transition-state theory on HSE06-D3(BJ) on r2SCAN+rVV10 geometries run on one F atom on a suspended h-BN monolayer with a V_B whose 3 rim atoms are O-substituted (remark: not checked against measurements; bonds of the sheet break open; rough, by a factor of ten or more; no tunnelling) finished: decadic logarithm of the rate coefficient in s⁻¹ for surmounting the through-sheet barrier from the landing site at 25 °C = -13.6, decadic logarithm of the rate coefficient in s⁻¹ for surmounting the through-sheet barrier from the landing site at 400 °C = 1.0
HSE06 on r2SCAN geometries run on amorphous InGaZnO4 (cooled at 270 K/ps), Ga atom (bonded to 5 O; 3.35 Å from the defect) at interstitial H (charge +1; as a hydroxyl; nearest metals Ga at 2.4 Å, Zn at 2.5 Å, Ga at 3.2 Å, Ga at 3.3 Å and In at 3.4 Å) (remark: such values missed their lab check; a learned potential made the glass; the sign means little, as η is near 1) finished: ⁷¹Ga quadrupole coupling C_Q (eQV_zz/h) = 20.6 MHz
PBEsol run on interstitial H at the coincidence interface of Al3Sc(111) with N-terminated wurtzite AlN(000-1), one solute atom per 1.16 nm², matched at 4:13 surface cells, rotated by 13.9°, AlN strained by 3.2% and 3.2% (remark: the same calculation in r2SCAN missed its lab check; an idealized interface, with no sites tried inside the AlN; on the faces it's nearly two separate defects; the conductor would break within itself first; the fracture surfaces are metastable) finished: free-surface minus interface segregation energy per solute atom (Rice-Wang, negative = embrittling), with the solute on the Al3Sc fracture surface = -0.25 eV
HSE06 ΔSCF run on Si3N4/GaN (polar faces), Si atom (bonded to 2 N at 1.76 to 1.77 Å and 2 Si at 2.41 to 2.48 Å; 1.8 Å from the defect's centre; 4.5 Å into the amorphous Si3N4 from the interface at the Ga face (0001) of GaN) at an N vacancy (charge -1; 5.1 Å into the amorphous Si3N4 from the interface at the Ga face (0001) of GaN) in a stack (remark: atoms' shifts narrowly missed their lab check; one small model of the interface; includes a wider rearrangement of the stack; atoms move off their sites; a lower structure may be missing; the frozen core made Si's shifts 12% too large in test molecules) finished: Si 2p XPS peak shift toward higher binding energy from the average position inside the amorphous Si3N4 before the defect is introduced = -1.87 eV